First-principles data

With DFT-PBEsol, we obtain for the (100) surface of PtNi2Cu5 (I4/mmm) (5.4 Å film) a mean distance to the closest neighbouring atom of 2.460 Å, a distance between the top and bottom atomic planes of the slab of 3.784 Å and a separation of the closest pair of atoms of 2.411 Å.
With DFT-PBEsol, we obtain for a (100) film of NbMo2Al8 (about 14 Å thick (on the ordered crystal's own axes), with Co for the outermost Al) a mean distance to the closest neighbouring atom of 2.588 Å, a distance between the outermost atomic planes of 12.52 Å and a minimum distance d_min from a substitution site to any atom in the rest of the slab of 2.400 Å.
With DFT-r2SCAN, we obtain for a tetragonal In₄Sn(001) slab (P4/nbm) (13.1 Å thick film) a mean distance to the closest neighbouring atom of 3.086 Å, a distance between the top and bottom atomic planes of the slab of 10.50 Å and a separation of the closest pair of atoms of 3.036 Å.
With DFT-r2SCAN, we obtain for a monoclinic LaPdCuSn₂(010) slab (P2₁/m) (13.4 Å thick film) a mean distance to the closest neighbouring atom of 2.750 Å, a distance between the top and bottom atomic planes of the slab of 11.83 Å and a separation of the closest pair of atoms of 2.564 Å.
Calculations on a tetragonal Au₄In₂SnSb(100) slab (I4/mmm) (5.6 Å thick film) with DFT-r2SCAN yield a mean distance to the closest neighbouring atom of 2.792 Å, a distance between the top and bottom atomic planes of the slab of 2.980 Å and a separation of the closest pair of atoms of 2.746 Å.
Calculations on a tetragonal CaAu₄Ag₂(101) slab (I4/mmm) (8.5 Å thick film) with DFT-r2SCAN yield a mean distance to the closest neighbouring atom of 2.814 Å, a distance between the top and bottom atomic planes of the slab of 6.702 Å and a separation of the closest pair of atoms of 2.740 Å.
With DFT-r2SCAN, we obtain for an antifluorite K₂IrBr₆(111) slab (11.7 Å thick film) a mean distance to the closest neighbouring atom of 2.705 Å, a distance between the top and bottom atomic planes of the slab of 8.790 Å and a separation of the closest pair of atoms of 2.480 Å.
With DFT-r2SCAN, we obtain for a tetragonal Pt₄Au(101) slab (I4/m) (10.0 Å thick film) a mean distance to the closest neighbouring atom of 2.664 Å, a distance between the top and bottom atomic planes of the slab of 8.765 Å and a separation of the closest pair of atoms of 2.605 Å.
With DFT-r2SCAN, we obtain for a monoclinic Fe₈Co₂Si(100) slab (C2/m) (13.7 Å thick film) a mean distance to the closest neighbouring atom of 2.424 Å, a distance between the top and bottom atomic planes of the slab of 13.03 Å and a separation of the closest pair of atoms of 2.340 Å.
With DFT-r2SCAN, we obtain for the (11-20) surface of Cd2HgS3 (P3m1) (6.2 Å film) a mean distance to the closest neighbouring atom of 2.492 Å, a distance between the top and bottom atomic planes of the slab of 4.529 Å and a separation of the closest pair of atoms of 2.462 Å.
Calculations on a tetragonal MoCr₈(101) slab (I4/mmm) (8.1 Å thick film) with DFT-r2SCAN yield a mean distance to the closest neighbouring atom of 2.312 Å, a distance between the top and bottom atomic planes of the slab of 6.915 Å and a separation of the closest pair of atoms of 2.185 Å.
With DFT-r2SCAN, we obtain for a monoclinic TaTi₂Si₃(100) slab (P2/m) (5.6 Å thick film) a mean distance to the closest neighbouring atom of 2.547 Å, a distance between the top and bottom atomic planes of the slab of 4.338 Å and a separation of the closest pair of atoms of 2.499 Å.